Crystal & Symmetry & Case & Functional & Work function [eV] \\
\hline
LuPtAl(100) & Pnma, No. 62 & d$_{slab}$ = 10.0 Å & DFT-PBEsol & 3.05 \\